Calculated properties

formula	system	theory	remark	initial-state O 1s core-level binding energy shift relative to the O average in the defect-free film [eV]	defect-induced initial-state shift in the O 1s binding energy of the same atom [eV]
low-density non-crystalline InGaZnO4 (mass density 5.53 g/cm³)	O atom (bonded to 1 In, 1 Ga and 1 Zn; 3.76 Å from the defect) at interstitial H (charge +1; as a hydroxyl; nearest metals Ga at 2.4 Å, In at 2.7 Å, Ga at 2.8 Å, Zn at 2.9 Å and Ga at 2.9 Å)	r²SCAN	not checked against measurements; a learned potential made the glass; without the cell's charged background, about 0.2 eV higher per unit of positive charge; with the core hole its sign may differ	-0.35	0.03